Calculated properties

| Formula | Case | Functional | Energy of mixing from ZrPtSe4 and HfPtSe4 as such sheets [meV/atom] |
|---|---|---|---|
| ordered Hf0.5Zr0.5PtSe4 | freestanding sheet | PET-OMat-S (machine-learned potential) | -0.222 |